At the r2SCAN level, CrRu2Ga intermetallic in #225 (remark: doubtful) shows an average DOS within approximately ±0.2 eV of the Fermi level of 1.083 states/eV per atom, a spin polarization ratio near the Fermi energy of 77.29 % and a maximum local spin moment of 1.951 μ_B.

At the r2SCAN+D3(BJ) level, AsSeCl in #156 shows an enthalpy of formation of -0.4 eV atom⁻¹.

At the LDA level, In5As4Sb in #119 shows a cell volume per atom of 29 Å³ per atom.

According to PBEsol, cobalt tin silicide (CoSnSi) in #11 has a mean bond length between the Sn site and its 10 nearest neighbours of 2.929 Å.

At the r2SCAN+rVV10 level, zirconium vanadium boride (Zr2VB4) in #71 shows an average DOS within approximately ±0.2 eV of the Fermi level of 0.410 states/eV per atom.

According to HSE06, TaRhPt in P63/mmc (remark: without LO-TO splitting) has a top zone-centre optical mode of 232 cm^-1.

According to r2SCANh+SOC, double perovskite NaBa2O6I has a theoretical electronic band gap of 4.3 eV.

At the HSE06 level, calcium tin oxide (Ca2SnO4) in #55 (at 12 GPa) shows a theoretical smallest valence-to-conduction band gap at the same k-point of 5.039 eV. Measurements on Ca2SnO4 (Pbam) at ambient pressure find a band gap of 5.05 eV.

According to SevenNet-l3i5 (machine-learned potential), NaMgZnBO3Br2 in #146 has a B0 of 29 GPa.

According to LDA, LaCr2Si2C in #123 (ε_[001] = +0.5%, uniaxial) has an average DOS within approximately ±0.2 eV of the Fermi level of 0.721 states/eV per atom, an elastic strain energy of 0.265 meV atom⁻¹ and an axial stress under uniaxial loading (tensile positive) of 1.306 GPa.

At the PBEsol level, Sr2Sc2O5 in C2/m shows a transverse wave speed cT in a polycrystalline solid of 3.174 km s⁻¹ and a Debye temperature derived from elastic moduli of 432.0 K.

At the r2SCAN level, Mg2CdZnTe4 in P-4m2 (+1% biaxial strain in the (110) plane) shows a (110) out-of-plane strain of -1.300 %.

At the HSE06 level, Ca3NF3 in #11 shows an enthalpy of formation of -2.9 eV atom⁻¹.

According to WC, manganese platinum germanide (Mn2PtGe) in #123 (ε_[100] = -1.2%, uniaxial) has a net magnetization of 1.6 Bohr magnetons per atom.

At the HSE06+D3(BJ) level, zirconium tin selenide (Zr3SnSe8) in #166 shows a cell volume per atom of 25 Å³ per atom.

According to r2SCAN+rVV10, magnesium lead sulfide (Mg2Pb3S5) in #166 (ε_[1-100] = +1%, uniaxial) has a theoretical electronic band gap of 0.5 eV.